compound & space group & theory & result \\
\hline
K4SbTe7 & P-4m2 & r²SCAN+rVV10 & density 4.35 g/cm3; decomposition energy ΔE_d (compound minus competing phases) 124 meV atom⁻¹; crystal binding energy relative to isolated atoms 2.62 eV atom⁻¹; electronic density of states at the Fermi level N(E_F) 0.35 per eV per atom \\
Pd3HgPbSe2 (palladium mercury lead selenide) & R-3m, no. 166 & DFT-r2SCAN & density 9.93 g/cm3; decomposition energy ΔE_d (compound minus competing phases) 1 meV atom⁻¹; crystal binding energy relative to isolated atoms 3.34 eV atom⁻¹; electronic density of states at the Fermi level N(E_F) 0.38 per eV per atom \\
CsScPb & P4/nmm & DFT-r2SCAN & density 5.29 g/cm3; decomposition energy ΔE_d (compound minus competing phases) 15 meV atom⁻¹; crystal binding energy relative to isolated atoms 2.92 eV atom⁻¹ \\
Ca5Y7Cu6Si6 & P-3m1 & DFT-PBEsol & density 3.93 g/cm3; electronic density of states at the Fermi level N(E_F) 0.81 per eV per atom \\